{"formula": "NaVIO6", "sg": "P312", "xc": "r2SCAN shifted to the HSE06 gap", "photon energy at which the direct absorption coefficient reaches 1 μm⁻¹ [eV]": 2.89, "theoretical absorption threshold measured from the band-gap energy [eV]": 0.08, "photon energy at which the direct absorption coefficient reaches 10 μm⁻¹ [eV]": 3.08, "α at 589 nm (direct transitions only) [per μm]": 0.00, "photovoltaic efficiency limit of a 0.5 μm film from direct optical transitions [%]": 5.7}
{"formula": "Ba3Ru4Ga4", "sg": "I-43m, No. 217", "xc": "r2SCAN meta-GGA", "bare Drude plasma energy [eV]": 1.22, "first (lowest) plasmon energy [eV]": 11.41, "plasmonic quality factor −ε1/ε2 at 633 nm": 0.27, "solar-weighted absorptance of an optically thick sample [%]": 43, "luminous transmittance T_lum for a 10 nm thin film [%]": 40, "mean imaginary dielectric constant ε₂ due to interband transitions at wavelengths of 800 to 2500 nm": 49}
{"formula": "Li4Ir2GaSi", "sg": "P-4m2", "xc": "r2SCAN meta-GGA", "unscreened plasma frequency [eV]": 6.50, "vF,rms [×10⁵ m/s]": 8.61, "ρ0 × λ [×10⁻¹⁶ Ω m²]": 10.3, "lowest plasma frequency ωp [eV]": 6.23, "plasma frequency along the direction where it is highest [eV]": 6.63, "ρ0λ along the best axis [×10⁻¹⁶ Ω m²]": 9.72}
{"formula": "Co3Ga", "sg": "Pmmn, No. 59", "xc": "r2SCAN meta-GGA", "magnetic moment per atom [μB per atom]": 1.22}
{"formula": "Gd(TeO3)F", "sg": "P21/m", "xc": "r2SCAN meta-GGA", "tellurium 5p occupation number per atom": 1.9, "barycentre of the filled part of the Te 5p band referenced to the valence band edge Ev [eV]": -3.90, "oxygen 2p occupation number per atom": 4.9, "barycentre of the filled part of the O 2p band referenced to the valence band edge Ev [eV]": -2.27, "fluorine 2p occupation number per atom": 5.6, "barycentre of the filled part of the F 2p band referenced to the valence band edge Ev [eV]": -3.47}
{"formula": "La3OS2", "sg": "P-3m1, No. 164", "xc": "r2SCAN meta-GGA", "bare Drude plasma energy [eV]": 4.27, "lowest principal unscreened plasma frequency [eV]": 3.71, "first (lowest) plasmon energy [eV]": 12.23, "plasmonic quality factor −ε1/ε2 at 633 nm": 1.8, "solar-weighted absorptance of an optically thick sample [%]": 38, "luminous transmittance T_lum for a 10 nm thin film [%]": 78}
{"formula": "NZP-type KHf2(PO4)3", "xc": "r2SCAN meta-GGA", "electron effective mass for density of states calculations [m0]": 6.3, "conduction band effective density of states Nc at 300 K [cm⁻³]": 3.9e+20, "gap to the next-higher conduction band [eV]": 0.00, "hole effective mass mh* [m0]": 2.4, "m*_DOS,h [m0]": 2.5, "hole effective density of states (Nv) at 300 K [cm⁻³]": 1e+20}
{"formula": "ZrMoSb4", "sg": "Cm, No. 8", "xc": "r2SCAN meta-GGA", "reflectance at 450 nm [%]": 51, "reflectance at 550 nm [%]": 51, "reflectance at 633 nm [%]": 52, "reflectance at 650 nm [%]": 52}
{"formula": "BaAgScSe3", "sg": "P21/m", "xc": "r2SCAN+rVV10", "B/G": 1.98, "compressional wave velocity [km s⁻¹]": 3.83, "vt [km s⁻¹]": 2.10, "Debye sound velocity vD [km s⁻¹]": 2.34, "Debye temperature (ΘD) [K]": 237, "amorphous limit of the lattice thermal conductivity [W/mK]": 0.52}
{"formula": "BaFe(SO4)2", "sg": "P-1, No. 2", "xc": "r2SCAN+U", "incompressibility [GPa]": 42}
{"formula": "BaAg6Te4", "sg": "Cm", "xc": "r2SCAN+rVV10", "shortest Ag–Te distance [Å]": 2.74, "shortest Ba–Te distance [Å]": 3.44}
{"formula": "Ca3O2(AsO4)", "sg": "Cmc21, No. 36", "xc": "r2SCAN meta-GGA", "electron effective mass for density of states calculations [m0]": 6.0, "conduction band effective density of states Nc at 300 K [cm⁻³]": 3.7e+20, "splitting between the lowest CB and the next like-spin CB [eV]": 0.00, "hole effective mass mh* [m0]": 4.1, "m*_DOS,h [m0]": 6.4, "hole effective density of states (Nv) at 300 K [cm⁻³]": 4e+20}
{"formula": "Ti5CoAs2", "sg": "I4/mcm, No. 140", "xc": "r2SCAN meta-GGA", "unscreened plasma frequency [eV]": 2.22, "vF,rms [×10⁵ m/s]": 1.79, "ρ0 × λ [×10⁻¹⁶ Ω m²]": 19.1, "lowest plasma frequency ωp [eV]": 1.92, "plasma frequency along the direction where it is highest [eV]": 2.74, "ρ0λ along the best axis [×10⁻¹⁶ Ω m²]": 12.7}
{"formula": "IrZnIn", "sg": "Pmmm, No. 47", "xc": "r2SCAN meta-GGA", "PDOS(EF) of iridium 5d orbitals per eV per atom of Ir": 0.37, "PDOS(EF) of zinc 3d orbitals per eV per atom of Zn": 0.012, "PDOS(EF) of indium 5s orbitals per eV per atom of In": 0.023, "PDOS(EF) of indium 5p orbitals per eV per atom of In": 0.22}
{"formula": "Y3CoBi", "sg": "P21/m, No. 11", "xc": "r2SCAN+rVV10", "volume per atom [Å^3/atom]": 25.9}
{"formula": "Sr3LaIn4", "sg": "P4/mmm, No. 123", "xc": "r2SCAN meta-GGA", "remark": "metallic, and in good metals electrons carry most of the heat", "B/G": 1.75, "compressional wave velocity [km s⁻¹]": 3.34, "vt [km s⁻¹]": 1.90, "Debye sound velocity vD [km s⁻¹]": 2.12, "Debye temperature (ΘD) [K]": 197, "amorphous limit of the lattice thermal conductivity [W/mK]": 0.39}